1. Y-Pt-Cu compound YPtCu4 (No. 216): DFT (PBE) volume per atom 14.8 Å^3/atom
2. HfZrSiGe (No. 6): PET-OMAD-S (machine-learned potential) volume per atom 17.6 Å^3/atom
3. zirconium silver copper silicide (Zr2AgCuSi4) (No. 115), under uniaxial strain of -1% in the [110] direction: DFT (PBEsol) volume per atom 15.8 Å^3/atom
4. barium strontium tin oxide (BaSr2Sn3O9) (No. 164): rigid-ion Morse (force field) volume per atom 13.7 Å^3/atom